Simulation summary

## gas-phase ion-pair formation e⁻ + Se(NEt2)(OH) → Se(OH)⁻ + NEt2⁺ (rearranged) + e⁻
r²SCAN-D4//ωB97X-D3(BJ) results
remark: not checked against measurements
thermochemical threshold Eth(0 K): 5.62 eV